AsBiRh$_2$Ti$_2$ [No. 115] by RPA@r2SCAN → ΔH$_f$ -0.71 eV/atom
Hf4ON [Cmmm] by DFT (r2SCAN) → ΔH$_f$ -1.58 eV/atom